Crystal; Space group; Case; Method; Distance between C and its closest neighboring atom at the core [Å]; net charge of C at the dislocation core from Löwdin population analysis [e]; Separation between the most favourable binding site and the centre of the dislocation core [Å]; Excess Voronoi cell volume at its preferred segregation site in the solute-free core [%]
Ru; No. 194; C interstitial at the 1/3⟨11-20⟩(0001) edge dislocation, Burgers vector 1/3⟨11-20⟩, line along ⟨1-100⟩, glide plane (0001), one defect per 9.3 Å of line; PBEsol; 2; -0.66; 1.0; 4.2